{"compound": "B3 C1 W6", "space_group": "Amm2, #38", "method": "MACE-MPA-0 (machine-learned potential)", "volume [Å³/atom]": 11.3}
{"compound": "Pt2 S1 Se5 Zr1", "space_group": "P3m1, #156", "system": "[0001] axis strained uniaxially by +0.75%", "method": "rVV10", "volume [Å³/atom]": 22.8}
{"compound": "Ag3 F3 O3 W1", "space_group": "R3, #146", "method": "TM", "volume [Å³/atom]": 13.5}
{"compound": "Sc2InN3", "space_group": "I4/mmm", "system": "at 5 GPa", "method": "PET-OMat-S+D3(BJ) (machine-learned potential)", "volume [Å³/atom]": 11.5}
{"compound": "Nb1 Ru5 Si4", "space_group": "P4/mmm, #123", "method": "BEEF-vdW", "volume [Å³/atom]": 13.3}
{"compound": "Al7 Ge1 Sr2", "space_group": "P-4m2, #115", "method": "r2SCAN", "volume [Å³/atom]": 22.3}
{"compound": "ordered In0.5Ga0.5S0.5Se0.5", "space_group": "P3m1, #156", "method": "HSE06+D3(BJ)", "volume [Å³/atom]": 24.3}
{"compound": "Ru2 V1 Zn1", "space_group": "P4/mmm, #123", "system": "under 16 GPa", "method": "HSE06", "volume [Å³/atom]": 12.5}
{"compound": "Pb1 S1 Se1 Sn1", "space_group": "R-3m, #166", "system": "(0001) in-plane biaxial strain of -1%", "method": "HSE06", "volume [Å³/atom]": 26.6}
{"compound": "ordered CaCu2Se0.5S1.5", "space_group": "Cm, #8", "method": "PBEsol", "volume [Å³/atom]": 17.1}
{"compound": "Mo2 N4 Nb1 Zr1", "space_group": "P4/mmm, #123", "method": "SevenNet-0 (machine-learned potential)", "volume [Å³/atom]": 10.9}
{"compound": "ordered Ga1.5Al0.5NP", "space_group": "Cmm2, #35", "method": "HISS", "volume [Å³/atom]": 15.0}
{"compound": "ordered Sc0.5In0.5N", "space_group": "P3m1, #156", "system": "[1-100] axis strained uniaxially by -1.5%", "method": "PET-OMat-S (machine-learned potential)", "volume [Å³/atom]": 15.2}
{"compound": "CaBi2HfO6", "space_group": "R3", "method": "MACE-MPA-0 (machine-learned potential)", "volume [Å³/atom]": 15.4}
{"compound": "ordered Si0.5Ge0.25Sn0.25", "space_group": "P3m1, #156", "system": "(10-10) in-plane biaxial strain of -1%", "method": "r2SCAN", "volume [Å³/atom]": 23.7}
{"compound": "ordered Nb2Te0.75Se0.25", "space_group": "I4mm, #107", "method": "r2SCAN+D3(BJ)-ATM", "volume [Å³/atom]": 21.2}